Computed values

## LiAlSiTe4 (space group I-4)
r2SCAN results
D_calc: 4.33 g cm⁻³
formation energy ΔEcp relative to the most competing phases: 16 meV atom⁻¹
cohesive energy of the solid: 3.22 eV/atom

## LuBO3 (space group Cmcm)
r2SCAN+rVV10 results
D_calc: 7.49 g cm⁻³
cohesive energy of the solid: 7.27 eV/atom
experiment: LuBO3 (phase not stated): density = 6.9 g/cm³

## orthorhombic Ta2NbWMo2N4 (space group Amm2)
PBEsol results
D_calc: 12.89 g cm⁻³
formation energy ΔEcp relative to the most competing phases: 78 meV atom⁻¹
D(EF): 0.34 per eV per atom

## tetragonal ordered Hg0.25Cd0.5Zn0.25Se (space group I-42m)
r2SCAN results
D_calc: 6.13 g cm⁻³
formation energy ΔEcp relative to the most competing phases: 8 meV atom⁻¹
cohesive energy of the solid: 2.43 eV/atom

## trigonal nitrogen trifluoride (NF3) (space group P-3)
r2SCAN+rVV10 results
D_calc: 2.20 g cm⁻³
formation energy ΔEcp relative to the most competing phases: 6 meV atom⁻¹
cohesive energy of the solid: 2.43 eV/atom

## Mg2Pd3O8 (space group C2/m)
r2SCAN+rVV10 results
D_calc: 5.68 g cm⁻³
formation energy ΔEcp relative to the most competing phases: 34 meV atom⁻¹
cohesive energy of the solid: 4.34 eV/atom

## rhombohedral MgAl2GeO6 (space group R3)
r2SCAN+U results
D_calc: 4.54 g cm⁻³

## tetragonal HfNb4C4N (space group I4/mmm)
r2SCAN results
D_calc: 8.95 g cm⁻³
formation energy ΔEcp relative to the most competing phases: 12 meV atom⁻¹
cohesive energy of the solid: 7.62 eV/atom
D(EF): 0.39 per eV per atom

## cubic Ge18Si5 (space group I-43m)
r2SCAN results
D_calc: 4.31 g cm⁻³
cohesive energy of the solid: 3.95 eV/atom

## tetragonal PtVO4 (space group I41md)
r2SCAN+U results
D_calc: 8.29 g cm⁻³
formation energy ΔEcp relative to the most competing phases: -4 meV atom⁻¹

## orthorhombic PrBiHf2O7 (space group Ima2)
r2SCAN results
D_calc: 8.66 g cm⁻³
formation energy ΔEcp relative to the most competing phases: 3 meV atom⁻¹

## cubic ordered In0.875Ga0.125P (space group F-43m)
r2SCAN+rVV10 results
D_calc: 4.70 g cm⁻³
formation energy ΔEcp relative to the most competing phases: 14 meV atom⁻¹
cohesive energy of the solid: 3.48 eV/atom

## rhombohedral Y4As3 (space group R-3m)
optB86b-vdW results
D_calc: 5.24 g cm⁻³
formation energy ΔEcp relative to the most competing phases: 52 meV atom⁻¹
D(EF): 0.36 per eV per atom

## tetragonal Mg4NiO5 (space group I4/mmm)
r2SCAN+U results
D_calc: 4.22 g cm⁻³
formation energy ΔEcp relative to the most competing phases: 9 meV atom⁻¹

## hexagonal YRhSn (space group P-62m)
r2SCAN results
D_calc: 8.20 g cm⁻³
formation energy ΔEcp relative to the most competing phases: -52 meV atom⁻¹
cohesive energy of the solid: 5.21 eV/atom
D(EF): 0.55 per eV per atom

## cubic NiIr2S4 (space group Fd-3m)
r2SCAN results
D_calc: 8.12 g cm⁻³
formation energy ΔEcp relative to the most competing phases: 14 meV atom⁻¹
cohesive energy of the solid: 4.85 eV/atom
D(EF): 0.43 per eV per atom

## cubic MnRuAl2 (space group Fm-3m)
r2SCAN results
D_calc: 6.43 g cm⁻³
formation energy ΔEcp relative to the most competing phases: 38 meV atom⁻¹
cohesive energy of the solid: 4.72 eV/atom
D(EF): 0.42 per eV per atom

## monoclinic Cu9Sc5Se12 (space group Pm)
r2SCAN+rVV10 results
D_calc: 5.76 g cm⁻³
formation energy ΔEcp relative to the most competing phases: 29 meV atom⁻¹
cohesive energy of the solid: 4.49 eV/atom

## Nb4C3S2 (space group P-3m1)
r2SCAN+rVV10 results
D_calc: 6.36 g cm⁻³
formation energy ΔEcp relative to the most competing phases: 30 meV atom⁻¹
cohesive energy of the solid: 7.13 eV/atom
D(EF): 0.19 per eV per atom

## orthorhombic AgGe2P3 (space group Cmc21)
r2SCAN results
D_calc: 4.52 g cm⁻³
formation energy ΔEcp relative to the most competing phases: 129 meV atom⁻¹
cohesive energy of the solid: 3.38 eV/atom

## rhombohedral NaAg3NiPdO6 (space group R3c)
r2SCAN results
D_calc: 6.90 g cm⁻³
formation energy ΔEcp relative to the most competing phases: -3 meV atom⁻¹
cohesive energy of the solid: 3.66 eV/atom

## hexagonal ScCdSbTe (space group P63mc)
r2SCAN results
D_calc: 5.59 g cm⁻³
formation energy ΔEcp relative to the most competing phases: 49 meV atom⁻¹
cohesive energy of the solid: 3.27 eV/atom

## rhombohedral tin selenide (SnSe) (space group R3m)
r2SCAN+rVV10 results
D_calc: 6.07 g cm⁻³
formation energy ΔEcp relative to the most competing phases: 40 meV atom⁻¹
cohesive energy of the solid: 3.52 eV/atom
experiment: SnSe (Pnma): density = 6.179 g/cm³ (273 K), cohesive energy = 619 kJ/mol (heats of formation)

## hexagonal tungsten carbide (space group P-6m2)
PBEsol results
D_calc: 15.81 g cm⁻³
formation energy ΔEcp relative to the most competing phases: -168 meV atom⁻¹
D(EF): 0.15 per eV per atom
experiment: density = 15.72 g/cm³ (hexagonal)